WO3 (amorphous), reaction W-O + HF → W-F + H-O of one molecule with one W-O bond, at one 1.71 Å bond picked for a low transition state, with the attacked W bonded to 5 O, and the leaving O to 1 W / PBE0-D3(BJ) on r²SCAN+rVV10 geometries (remark: the same calculation in r2SCAN+rVV10 missed its lab check on reaction energies; a learned potential made the glass; other bonds change too; its cells are open ones, with large voids; the search is unsure in glasses with a metal; the attacked bond doesn't fully break) / reaction energy ΔE referenced to the isolated molecule and the bare glass, negative if favorable: -0.98 eV
surface decomposition of CH3NH2* to CH3NH* + H* on the Si termination of Mo5Si3(110) / optB88-vdW//rev-vdW-DF2 (remark: not checked against measurements) / reaction energy with each species adsorbed separately: -0.90 eV
dissociation of adsorbed SiHCl3 into adsorbed SiHCl2 and adsorbed Cl on the Si-terminated (011) surface of PtSi (b < a < c setting) precovered with 15.8 Si per nm², A = 1.58 nm² / optB88-vdW//rev-vdW-DF2 (remark: not checked against measurements; the surface itself rearranges; the layer rearranges into a lower form than its reference; the layer rearranges into a higher form than its reference, and a lower one may exist; the search may have missed a lower arrangement of the layer) / reaction energy with each species adsorbed separately: -1.31 eV
reaction Zr(CH3)Cp2Cl* + H* → ZrCp2Cl* + CH4* on Al-terminated D023-ZrAl3(110) / rev-vdW-DF2 (remark: this method puts whole depositions too far uphill) / reaction energy with each species adsorbed separately: -0.76 eV
Al(iPr-amd)Cl2* → AlCl2* + iPr-amd* on Ni2Al3(10-11) (Al-terminated), iPr-amd: N,N'-diisopropylacetamidinate / rev-vdW-DF2 (remark: this method puts whole depositions too far uphill) / reaction energy with each species adsorbed separately: -0.47 eV
reaction cyclo[C(CH2CH3)CH2CH2CH2CH]* → cyclo[C(CH2CH3)CH2CH2CHCH]* + H* on Al-terminated NiAl(100) / rev-vdW-DF2 (remark: not checked against measurements) / reaction energy with each species adsorbed separately: -0.37 eV
amorphous La2Hf2O7, reaction La-O + HF → La-F + H-O of one molecule with one La-O bond, lowest found in a search over such bonds / r²SCAN on r²SCAN+rVV10 geometries (remark: the same calculation in r2SCAN+rVV10 missed its lab check on reaction energies; a learned potential made the glass; the search is unsure in glasses with a metal) / reaction energy ΔE referenced to the isolated molecule and the bare glass, negative if favorable: -2.08 eV
O2* → 2 O* on Me-amd-precovered Rh(111) (2.5 Me-amd nm⁻²), 1.57 nm² cell, Me-amd: N,N'-dimethylacetamidinate / rev-vdW-DF2 (remark: not checked against measurements) / reaction energy with each species adsorbed separately: -2.53 eV